DFT results

With MS-PBEl, we obtain for CsScCdCl6(11-20) (P312) (film thickness 13.3 Å) an EA of 3.5 eV.
With r²SCAN+D3(BJ)+SOC, we obtain for a freestanding sheet of Ta3TeI7 (P6_3mc) (1 monolayer) (remark: doubtful) an EA of 4.5 eV.
With GGA-PBEsol, we obtain for the (100) surface of Rb2Si2Se5 (C2/c) (7.9 Å film) an EA of 2.3 eV.
Calculations on In2S3(11-20) (R-3c) (film thickness 9.9 Å) with r2SCAN meta-GGA yield an EA of 5.5 eV.
Calculations on the (010) surface of Pb3SSe2 (P21/m) (6.4 Å film) with HSE06 hybrid DFT yield an EA of 3.7 eV.
Calculations on Cs2CaClI3(010) (Immm) (film thickness 9.1 Å) with r²SCAN+D3(BJ) yield an EA of 1.3 eV.
Calculations on CsCNSe(010) (Pnma) (film thickness 15.9 Å) with EV93 yield an EA of 1.3 eV.
Calculations on a (110)-oriented slab of Cs2Ga2As2O (thickness t ≈ 8 Å (ordered-cell indices), K substitution at the outermost Cs sites) with r2SCAN meta-GGA yield an EA of 2.0 eV.